DFT results

## amorphous In-Ga-Zn-O (In:Ga:Zn = 2:1:1), H atom (of a hydroxyl; nearest O at 0.968 and 2.67 Å; its O has In at 2.13 Å (which has 4 O), In at 2.39 Å (6 O), In at 2.57 Å (6 O)) at interstitial H (charge +1; as a hydroxyl; nearest metals In at 2.6 Å, In at 2.8 Å, In at 2.8 Å, In at 3.0 Å and Ga at 3.1 Å)
LAK on r²SCAN geometries results
remark: such values missed their lab check, which had only other elements; a learned potential made the glass
quadrupole coupling C_Q of ²H: 0.299 MHz
field-gradient asymmetry η: 0.06

## reaction CH3C(O)OOH + GeF(OH)2(SiH3) → CH3COOH + GeF(OH)2(OSiH3) in aqueous solution, purely implicit solvation in pure water, undissociated molecules at 1 M
ωB97M-V/SMD//B3LYP-D4 results
remark: checked against only a few measurements
Gibbs energy of reaction at 25 °C: -434.4 kJ/mol
electronic energy of reaction: -438.1 kJ/mol